According to r2SCAN (on a learned potential's structures, which DFT didn't relax again where its forces were small, with any size correction from that potential's own relaxations), hexagonal Be₂Tc (space group P6₃/mmc) (ion: Be, by: vacancy, directions: 1) has an activation energy for beryllium vacancy hopping of 1.03 eV.
At the r2SCAN (on a learned potential's structures, which DFT didn't relax again where its forces were small, with any size correction from that potential's own relaxations) level, hexagonal Be₂W₂C₃ (space group P6₃/mmc) (ion: Be, by: vacancy, directions: 1) shows an activation energy for beryllium vacancy hopping of 0.88 eV.